Compound, Case, Method, Remark, Result
In2O3 in the amorphous phase, "In atom (bonded to 5 O; 3.64 Å from the defect) at an O vacancy (charge +2; the missing O was bonded to 3 In; nearest metals In at 2.5 Å, In at 2.7 Å, In at 2.8 Å, In at 2.9 Å and In at 3.6 Å)", HSE06 on r2SCAN geometries, "such values missed their lab check, which had only other elements; a learned potential made the glass", quadrupole coupling C_Q of ¹¹⁵In 193 MHz
low-density a-InGaZnO4 model with ρ = 5.53 g·cm⁻³, "In atom (bonded to 5 O at 2.03 to 2.25 Å), undefected host, quenched structure no. 6", r2SCAN, "such values missed their lab check, which had only other elements; a learned potential made the glass", quadrupole coupling C_Q of ¹¹⁵In -227 MHz; field-gradient asymmetry η 0.64
amorphous indium gallium oxide with an atomic In:Ga ratio of 3:1, "In atom (bonded to 6 O; 3.41 Å from the defect) at interstitial H (charge +1; as a hydroxyl; nearest metals Ga at 2.3 Å, In at 2.6 Å, In at 2.8 Å, In at 3.0 Å and In at 3.0 Å)", LAK on r2SCAN geometries, "such values missed their lab check, which had only other elements; a learned potential made the glass", quadrupole coupling C_Q of ¹¹⁵In 281 MHz
amorphous In-Ga-Zn oxide (In:Ga:Zn = 4:2:3), "In atom (bonded to 6 O; 2.75 Å from the defect) at interstitial H (charge +1; as a hydroxyl; nearest metals Zn at 2.2 Å, Zn at 2.6 Å, In at 2.6 Å, In at 2.7 Å and In at 2.8 Å)", r2SCAN, "such values missed their lab check, which had only other elements; a learned potential made the glass", quadrupole coupling C_Q of ¹¹⁵In -184 MHz; field-gradient asymmetry η 0.70
amorphous 2:1:1 indium-gallium-zinc oxide, "In atom (bonded to 5 O; 2.80 Å from the defect) at an O vacancy holding one H (charge -1; as H on metal; the missing O was bonded to 2 In and 1 Ga; nearest metals Ga at 1.5 Å, In at 1.7 Å, In at 2.3 Å, Ga at 3.8 Å and In at 3.9 Å)", HSE06 on r2SCAN geometries, "such values missed their lab check, which had only other elements; a learned potential made the glass; metals trap two of the electrons, and in HSE06 such forms are almost never as stable as charge +1", quadrupole coupling C_Q of ¹¹⁵In -366 MHz
amorphous In-Ga-Zn oxide (In:Ga:Zn = 3:1:2), "In atom (bonded to 5 O at 2.04 to 2.26 Å), defect-free, quenched sample 6", LAK on r2SCAN geometries, "such values missed their lab check, which had only other elements; a learned potential made the glass", quadrupole coupling C_Q of ¹¹⁵In 161 MHz
amorphous 10:1:1 indium-gallium-zinc oxide, "In atom (bonded to 4 O; 3.13 Å from the defect) at interstitial H (charge -1; as H on metal; nearest metals In at 1.8 Å, In at 2.7 Å, In at 2.7 Å, In at 3.1 Å and In at 3.1 Å)", HSE06 on r2SCAN geometries, "such values missed their lab check, which had only other elements; a learned potential made the glass; usually not the lowest form at this charge", quadrupole coupling C_Q of ¹¹⁵In 282 MHz
amorphous indium zinc oxide with an atomic In:Zn ratio of 1:1, "In atom (bonded to 5 O; to 6 O without the defect; 2.57 Å from the defect) at an O vacancy (charge +2; the missing O was bonded to 1 In and 3 Zn; nearest metals Zn at 2.0 Å, Zn at 2.2 Å, Zn at 2.5 Å, In at 2.6 Å and Zn at 3.4 Å)", r2SCAN, "such values missed their lab check, which had only other elements; a learned potential made the glass", quadrupole coupling C_Q of ¹¹⁵In 189 MHz; field-gradient asymmetry η 0.24
amorphous 2:2:1 indium-gallium-zinc oxide, "In atom (neighbours O at 2.13, 2.16, 2.26, 2.41 and 2.44 Å; H at 1.89 Å; nearest metal In at 3.25 Å; 1.89 Å from the defect) at interstitial H (charge -1; as H on metal; nearest metals In at 1.9 Å, In at 2.0 Å, Zn at 2.5 Å, Ga at 2.7 Å and Zn at 3.1 Å)", LAK on r2SCAN geometries, "such values missed their lab check, which had only other elements; a learned potential made the glass; usually not the lowest form at this charge; includes a lasting rearrangement of the glass; the sign means little, as η is near 1", quadrupole coupling C_Q of ¹¹⁵In 134 MHz; field-gradient asymmetry η 0.95
amorphous In-Ga-Zn oxide (In:Ga:Zn = 4:1:1), "In atom (bonded to 6 O; 3.60 Å from the defect) at interstitial H (charge -1; as H on metal; nearest metals In at 1.7 Å, In at 2.1 Å, In at 3.1 Å, Ga at 3.2 Å and Ga at 3.4 Å)", HSE06 on r2SCAN geometries, "such values missed their lab check, which had only other elements; a learned potential made the glass; usually not the lowest form at this charge", quadrupole coupling C_Q of ¹¹⁵In -150 MHz